the gas-phase dissociative electron attachment e⁻ + CFCl2I → CFClI + Cl⁻ was studied in ωB97M-V//ωB97X-D3(BJ) (remark: not checked against measurements), where its thermochemical threshold Eth(0 K) equals -0.39 eV. the gas-phase dissociative ionization e⁻ + ZnEtBr → ZnBr⁺ + C2H5 + 2 e⁻ was studied in B2GP-PLYP-D3(BJ)//ωB97X-D3(BJ) (remark: not checked against measurements), where its thermochemical threshold Eth(0 K) equals 11.50 eV. Within CCSD(T)//ωB97X-D3(BJ), the gas-phase ion-pair dissociation e⁻ + SnBrI → SnI⁺ + Br⁻ + e⁻ (remark: not checked against measurements) is found to have a thermochemical threshold Eth(0 K) of 6.95 eV. the dissociative attachment of a free electron to TeOF4 (gas phase, products TeOF3⁻ and F) was studied in r2SCAN-D4//ωB97X-D3(BJ) (remark: not checked against measurements), where its thermochemical threshold Eth(0 K) equals -1.39 eV. Within B2GP-PLYP-D3(BJ)//ωB97X-D3(BJ), the gas-phase dissociative ionization e⁻ + SnCl3(StBu) → SnCl2(StBu) + Cl⁺ + 2 e⁻ (remark: not checked against measurements) is found to have a thermochemical threshold Eth(0 K) of 16.43 eV. Within PBE0-D3(BJ)//ωB97X-D3(BJ), the gas-phase dissociative electron attachment e⁻ + BCl2(OiPr) → BCl(OiPr)⁻ (as loosely held pieces) + Cl (remark: not checked against measurements) is found to have a thermochemical threshold Eth(0 K) of 4.19 eV. the gas-phase dissociative electron attachment e⁻ + C6H5Cl → Ph⁻ + Cl (parent molecule: chlorobenzene) was studied in ωB97M-V//ωB97X-D3(BJ) (remark: not checked against measurements), where its thermochemical threshold Eth(0 K) equals 3.09 eV. Within ωB97M-V//ωB97X-D3(BJ), the gas-phase dissociative ionization e⁻ + nBuOH → CH3CH2CH2CHOH⁺ + H + 2 e⁻ (parent molecule: 1-butanol) is found to have a thermochemical threshold Eth(0 K) of 10.36 eV. Within B2GP-PLYP-D3(BJ)//ωB97X-D3(BJ), the gas-phase dissociative electron attachment e⁻ + AlMeBr2 → AlMeBr + Br⁻ (remark: not checked against measurements) is found to have a thermochemical threshold Eth(0 K) of 1.10 eV. electron-impact polar dissociation of SiBr gas to Br⁻ + Si⁺ was studied in B2GP-PLYP-D3(BJ)//ωB97X-D3(BJ) (remark: not checked against measurements), where its thermochemical threshold Eth(0 K) equals 8.47 eV. Within CCSD(T)//ωB97X-D3(BJ), the ionizing collision of an electron with a free CH2FI molecule producing CH2I + F⁺ + 2e is found to have a thermochemical threshold Eth(0 K) of 21.88 eV. the gas-phase electron-impact dissociative ionization e + HfHF → HfF⁺ + H + 2e was studied in r2SCAN-D4//ωB97X-D3(BJ) (remark: not checked against measurements), where its thermochemical threshold Eth(0 K) equals 9.83 eV. Within ωB97M-V//ωB97X-D3(BJ), the gas-phase ion-pair formation e⁻ + MoCp(OMe)2 → MoCp(OMe)⁺ + OCH3⁻ + e⁻ (remark: not checked against measurements) is found to have a thermochemical threshold Eth(0 K) of 7.81 eV. the Ir⁺ + I + 2e⁻ channel of gas-phase IrI electron ionization was studied in B2GP-PLYP-D3(BJ)//ωB97X-D3(BJ) (remark: not checked against measurements; includes a large, rough spin-orbit shift; a ground state's spin is unsure), where its thermochemical threshold Eth(0 K) equals 11.42 eV. the capture of a free electron by vapor-phase Ti(NH2)2 with dissociation to Ti(NH2)⁻ + NH2 was studied in B2GP-PLYP-D3(BJ)//ωB97X-D3(BJ) (remark: not checked against measurements), where its thermochemical threshold Eth(0 K) equals 3.39 eV. the gas-phase dissociative ionization e⁻ + BF3(NHMe2) → BF3 + HNMe2⁺ + 2 e⁻ was studied in ωB97M-V//ωB97X-D3(BJ) (remark: not checked against measurements), where its thermochemical threshold Eth(0 K) equals 9.38 eV. Within r2SCAN-D4//ωB97X-D3(BJ), the gas-phase dissociative electron attachment e⁻ + SnMe3(NCO) → SnMe3 + NCO⁻ (remark: not checked against measurements) is found to have a thermochemical threshold Eth(0 K) of 0.67 eV. Within PBE0-D3(BJ)//ωB97X-D3(BJ), the gas-phase dissociative electron attachment e⁻ + Si(OH)(OEt) → Si(OEt)⁻ + OH (remark: not checked against measurements) is found to have a thermochemical threshold Eth(0 K) of 4.58 eV. Within ωB97M-V//ωB97X-D3(BJ), the gas-phase ion-pair formation e⁻ + MoOCl(OiPr) → MoCl(OiPr)⁺ + O⁻ + e⁻ (remark: not checked against measurements) is found to have a thermochemical threshold Eth(0 K) of 12.41 eV. Within PBE0-D3(BJ)//ωB97X-D3(BJ), the gas-phase ion-pair formation e⁻ + SnF4(NCMe) → SnF4⁻ + MeCN⁺ + e⁻ (NCMe: acetonitrile) (remark: not checked against measurements) is found to have a thermochemical threshold Eth(0 K) of 10.05 eV. the gas-phase electron-impact dissociative ionization Sn(SH) + e⁻ → Sn⁺ + SH + 2e⁻ was studied in B2GP-PLYP-D3(BJ)//ωB97X-D3(BJ) (remark: not checked against measurements), where its thermochemical threshold Eth(0 K) equals 10.05 eV. the gas-phase dissociative ionization e⁻ + PhNO2 → C6H4NO2⁺ (SMILES O=[N+]([O-])c1[c]cccc1) (rearranged) + H + 2 e⁻ (parent molecule: nitrobenzene) was studied in ωB97M-V//ωB97X-D3(BJ), where its thermochemical threshold Eth(0 K) equals 12.47 eV. Within CCSD(T)//ωB97X-D3(BJ), the Pt(CO)2⁺ + H2O + 2e⁻ channel in electron ionization of gas-phase Pt(CO)2(OH2) (remark: not checked against measurements) is found to have a thermochemical threshold Eth(0 K) of 9.12 eV. the gas-phase ion-pair dissociation e⁻ + TaF5(PH3) → TaF4(PH3)⁺ + F⁻ + e⁻ was studied in B2GP-PLYP-D3(BJ)//ωB97X-D3(BJ) (remark: not checked against measurements), where its thermochemical threshold Eth(0 K) equals 9.40 eV.